Computed values

- LiPN$_2$ (I-42d), +1% uniaxial strain along [100]: AM05 mean electron effective mass 0.46 m_e
- GaInB$_2$N$_4$ (I-4): PW91 mean electron effective mass 0.45 m_e
- antifluorite Li$_2$Te (Fm-3m), +1.2% uniaxial strain along [111]: DFT-LDA mean electron effective mass 0.35 m_e
- antifluorite Rb2Se (Fm-3m): WC mean electron effective mass 0.31 m_e
- 3C-SiC (F-43m), -2% uniaxial strain along [110]: WC mean electron effective mass 0.29 m_e; vs measured: unstrained SiC (zincblende, F-43m): electron mass 0.31 m_e
- MgGeN$_2$ (P3m1): r2SCAN+D3(BJ) mean electron effective mass 0.16 m_e
- zinc blende CdTe, -1.5% uniaxial strain along [001]: GGA-PBE mean electron effective mass 0.05 m_e; vs measured: unstrained CdTe (F-43m): electron mass 0.11 m_e (298 K)
- zinc blende CdS (F-43m), -1.5% biaxial strain in the (111) plane: GLLB-SC mean electron effective mass 0.17 m_e; vs measured: unstrained CdS (wurtzite, P63mc): electron mass 0.205 m_e (single crystal, exciton magneto-absorption)
- ZrHfSi$_2$O$_8$ (I-4m2): GGA-PBE mean electron effective mass 2.00 m_e
- stishovite (SiO$_2$), at 2 GPa: GGA-PBE mean electron effective mass 0.47 m_e; vs measured: SiO2 (amorphous): electron mass 0.5 m_e (film, tunnelling effective mass, thermally grown thin oxide, Fowler-Nordheim tunnelling)
- Al$_3$P$_2$Sb (I-4m2): PBE+D3 (remark: doubtful) mean electron effective mass 0.34 m_e
- BN (F-43m): DFT-LDA mean electron effective mass 0.38 m_e
- O3-RhNaO$_2$: GGA-PBEsol (remark: doubtful) mean electron effective mass 0.86 m_e
- Al$_2$PSb (P3m1): GGA-PBEsol (remark: doubtful: the gap is so narrow that the bands may be inverted) mean electron effective mass 0.16 m_e
- zinc-blende SiGe (F-43m), -1% biaxial strain in the (001) plane: GFN1-xTB (tight binding) (remark: doubtful: the gap is so narrow that the bands may be inverted) mean electron effective mass 0.30 m_e
- MgSiO$_3$ (R-3c): r²SCAN mean electron effective mass 0.39 m_e